Compound; Symmetry; Case; Functional; Remark; Result
ordered Mg0.125Hg0.875O; Cm, No. 8; -; r²SCAN; -; Hg-site bond length averaged over the 4 nearest neighbours 2.320 Å
AlSiTaO6; P42nm; -; GW (G0W0 from r2SCAN); -; calculated Eg^dir 4.410 eV
HfNi4Hg; F-43m; -; GGA-PBEsol; -; average volume per atom 13 Å³ per atom
HfCrIr6; P4/mmm; -; r²SCAN; -; "DOS within ~0.2 eV of EF 0.679 states/eV per atom; DOS spin polarization near EF 32.16 %; maximum atom-resolved spin moment 2.208 Bohr magnetons"
Hf3Ti3CoSeS; P-6, No. 174; +1.6% biaxial strain parallel to (0001); r²SCAN; -; average volume per atom 17 Å³ per atom
CaSnBr4; C2/m, No. 12; -; rev-vdW-DF2; -; "a-axis length 14.50 Å; unit-cell edge length b 4.262 Å; cell length c 7.481 Å; ρ 3.993 g/cm³; average nearest-neighbour interatomic distance 2.920 Å; angle β between the conventional lattice vectors a and c 120.6 deg"
Cr3Co; Pm-3n, No. 223; under uniaxial strain of +1.6% in the [001] direction, other dimensions fixed; HSEsol; -; calculated band gap Eg 0.0 eV
CrGaAl2; I4/mmm, No. 139; -; BEEF-vdW; -; average volume per atom 14 Å³ per atom
SrLa2SnO6; R-3, No. 148; -; r²SCAN; -; "harmonic mean of the directional hole effective masses 1.215 m₀; GH 50.15 GPa; modulus of elasticity (Hill average) 128.6 GPa; elastic stiffness coefficient c11 212.2 GPa; elastic stiffness coefficient c12 94.04 GPa"
FeCo9Pt2; P3m1, No. 156; +3% biaxial strain parallel to (11-20); HSE; doubtful: the cells may be in different spin or electronic states, so their differences needn't come from the stated change; total magnetic moment per atom 1.8 μ_B/atom
SrPdBi2O6; R3, No. 146; -; r²SCAN; doubtful: the cell is unstable against strain in DFT; "elastic stiffness coefficient c11 123.7 GPa; elastic stiffness coefficient c12 153.2 GPa; elastic stiffness coefficient c13 74.23 GPa; elastic stiffness coefficient c33 106.3 GPa; elastic stiffness coefficient c44 29.45 GPa"
ZnSnCl6; P312, No. 149; -; r²SCAN; doubtful; harmonic mean of the directional hole effective masses 1.061 m₀